Simulation summary

NaFe2Sb2 [I4/mmm] (+0.8% strain applied along the [100] axis) was studied in PET-OMat-S (machine-learned potential), where its energy relative to the unstrained cell equals -0.042 meV/atom and its uniaxial stress, positive in tension equals -0.032 GPa.